DFT results

crystal & case & functional & remark & O 1s binding energy (referenced to the vacuum level of the adsorbate-free surface, calibrated to one measured line) [eV] & O 1s binding energy shift relative to the substrate peak [eV] \\
\hline
hydroxylated (001) surface of monoclinic HfO$_2$ with 7.6 bridging OH groups per nm² & surface O atom (bonded to H and 2 Hf; donating an H bond to O; 0.3 Å below the adsorbate-free surface's top heavy atom) beside the adsorbed product of the step O-H* + O-HfCl3* → (O)2HfCl2* + HCl (earlier: HfCl4 binds at O-H and loses Cl as HCl), surface coverage 0.95 nm⁻² & HSE06 ΔSCF on r2SCAN+rVV10 geometries & its lab check passed, but had no case like this; the product may have lower forms & 536.23 & 0.92 \\
α-cristobalite SiO2(101) with 4.9 single silanols per nm² & O atom (in C10H24N3O3W; bonded to O and C) of the adsorbed product of the step O-W(NtBu)2(NMe2)* + O3 → O-W(NtBu)2(NMeCH2-OOOH)* (earlier: W(NtBu)2(NMe2)2 binds at O-H and loses NMe2 as HNMe2), coverage 0.61 per nm² & PBEsol ΔSCF on r2SCAN+rVV10 geometries & its lab check passed, but had no case like this; the product may have lower forms; less sure, as electrons probably drifted into a level that the hole pulls down & 539.39 & 1.45 \\